First-principles data

In<sub>3</sub>GaP<sub>3</sub>Sb (Amm2, #38), (010)-oriented surface, t<sub>film</sub> = 20.9 Å
functional: HSE06
EA: 4.1 eV

Sr5SSe4 (I4/mmm), (100) surface, 6.5 Å film
functional: PBEsol
EA: 2.6 eV

MgCdSSe (P3m1, #156), (11-20)-oriented surface, t<sub>film</sub> = 10.4 Å
functional: r2SCAN+rVV10
EA: 3.8 eV

NaTmS<sub>2</sub>O<sub>8</sub> (P2<sub>1</sub>/m, #11), (010)-oriented surface, t<sub>film</sub> = 3.4 Å
functional: PBEsol
EA: 6.7 eV

SrTiF6 (R-3m), (11-20) surface, 14.3 Å film
functional: PBEsol
remark: doubtful: this method may have relaxed the cell to another structure than the given one
EA: 4.6 eV

Mn<sub>2</sub>Ta<sub>2</sub>O<sub>7</sub> (C2/m, #12), (010)-oriented surface, t<sub>film</sub> = 8.9 Å
functional: PBEsol
remark: not the ground state
EA: 3.6 eV

Ga<sub>3</sub>Al<sub>2</sub>As<sub>3</sub>Sb<sub>2</sub> (Cm, #8), (010)-oriented surface, t<sub>film</sub> = 6.2 Å
functional: r2SCAN+rVV10
EA: 4.8 eV

Mg<sub>2</sub>BiN (R-3m, #166), (11-20)-oriented surface, t<sub>film</sub> = 6.6 Å
functional: HSE06
EA: 3.5 eV

HfPt2O6 (P-31m), (10-11) surface, 12.5 Å film
functional: r2SCAN+D3(BJ)
EA: 5.7 eV

Hg<sub>3</sub>STe<sub>2</sub> (Cmc2<sub>1</sub>, #36), (010)-oriented surface, t<sub>film</sub> = 11.5 Å
functional: r2SCAN
EA: 4.6 eV

PH<sub>4</sub>Br (P4/nmm, #129), freestanding sheet, 2-layer
functional: rev-vdW-DF2
EA: 3.7 eV

CsNaHgF<sub>6</sub> (P312, #149), (11-20)-oriented surface, t<sub>film</sub> = 5.9 Å
functional: PBEsol
EA: 7.5 eV